DFT results

r2SCAN+rVV10 gives monoclinic Y$_6$CN$_2$ in C2/m (remark: metallic, and in good metals electrons carry most of the heat) a B/G ratio of 2.10, a longitudinal sound velocity v$_L$ of 5.09 km s⁻¹, a transverse sound velocity of 2.75 km s⁻¹, a Debye sound velocity v$_D$ of 3.07 km s⁻¹, a Debye temperature θ$_D$ of 328 K and a minimum lattice thermal conductivity κ$_{min}$ of 0.76 W/(m·K).
r2SCAN meta-GGA gives rhombohedral BaLa$_2$Ir in R3m an average volume per atom of 40.8 Å^3/atom.
r2SCAN meta-GGA predicts that rhombohedral IrPt$_3$ in R$\bar{3}$m has a compression modulus of 296 GPa.
r2SCAN meta-GGA gives monoclinic ordered Na$_{0.5}$Li$_{0.5}$ZnF$_4$ in C2/m an effective mass m$_n$* for electrons 8° away from [101] of 5.7 m0, a conduction-band effective mass along b of 6.7 m0 and an effective mass m$_n$* for electrons 3° away from [10$\bar{1}$] of 46 m0.
r2SCAN meta-GGA predicts that tetragonal dinickel germanide in P4/nmm has a Ni–Ge nearest-neighbor distance of 2.30 Å.
r2SCAN meta-GGA predicts that C14 WBe2 in P63/mmc has a shortest Be–Be bond length of 2.17 Å and a W–Be nearest-neighbor distance of 2.60 Å.
r2SCAN+rVV10 gives CaIr4Bi12 in Im-3 an orbital-resolved DOS at E$_F$ for Ca 3d (eV⁻¹ per Ca atom) of 0.13, an orbital-resolved DOS at E$_F$ for Ir 5d (eV⁻¹ per Ir atom) of 0.34, an orbital-resolved DOS at E$_F$ for Bi 6s (eV⁻¹ per Bi atom) of 0.044 and an orbital-resolved DOS at E$_F$ for Bi 6p (eV⁻¹ per Bi atom) of 0.17.
r2SCAN meta-GGA gives TaNiPd2 in Pmmn an orbital-resolved DOS at E$_F$ for Ta 5d (eV⁻¹ per Ta atom) of 0.69, an orbital-resolved DOS at E$_F$ for Ni 3d (eV⁻¹ per Ni atom) of 0.53 and an orbital-resolved DOS at E$_F$ for Pd 4d (eV⁻¹ per Pd atom) of 0.19.
r2SCAN meta-GGA gives Y4AsSe3 in Cmmm an Y–As nearest-neighbor distance of 2.81 Å and an Y–Se nearest-neighbor distance of 2.89 Å.
r2SCAN meta-GGA predicts that Rb(O2)3 in C2/c has a hole effective mass at 6 degrees from the crystallographic a direction of 3.2 m0 and a m$_h$* (6° from c*) of 21 m0.
r2SCAN meta-GGA predicts that cubic ZrHg$_3$ in Pm$\bar{3}$m has a R(450 nm) of 54 %, a R(550 nm) of 59 %, a R(633 nm) of 57 % and a R(650 nm) of 58 %.
r2SCAN+rVV10 predicts that orthorhombic Sc(SH)S in Cmc2$_1$ has an average volume per atom of 19.8 Å^3/atom.
HSE06 hybrid DFT predicts that tetragonal Cs$_4$PoSe in P4/mmm has a calculated band gap of 2.32 eV.
r2SCAN+rVV10 gives Ca3Ga2Cl8 in C2/m a mean Ca Bader volume of 13.0 Å^3, a mean Ga Bader volume of 25.8 Å^3 and a mean Cl Bader volume of 34.4 Å^3.
r2SCAN meta-GGA predicts that orthorhombic BaSn$_4$ in Cmcm has a σ$_{abs}$/V for a small spherical nanoparticle in water at λ = 400–700 nm of 13 μm²/μm³ and a σ$_{abs}$/V for a small spherical nanoparticle in water at λ = 700–1350 nm of 3.1 μm²/μm³.
r2SCAN meta-GGA gives trigonal Li$_2$CaNiH$_8$ in P$\bar{3}$m1 a r2SCAN band gap before spin-orbit correction of 0.13 eV.